bare Mo(110) versus 4H-SiC(0001), with one OH on each top Si atom, initial uptake of MoCl5 after the inhibitor aniline (100 Pa; a layer with a one-molecule gap in each cell wherever it stays), precursor at 10 Pa by transition-state theory on optB88-vdW//r2SCAN+rVV10 (no better than guessing on published processes) (remark: r2SCAN+rVV10 missed its lab check on sticking probabilities; first steps on ideal surfaces, not a film's selectivity; this approach missed its lab check on selectivity; uptake on Mo(110) may be too high; uptake on hydroxylated SiC may be too high) => base-10 logarithm of the Mo(110)-to-hydroxylated-SiC uptake rate ratio at 250 °C 7.3, base-10 logarithm of the Mo(110)-to-hydroxylated-SiC uptake rate ratio at 400 °C 7.1, base-10 logarithm of the Mo(110)-to-hydroxylated-SiC uptake rate ratio at 550 °C 6.9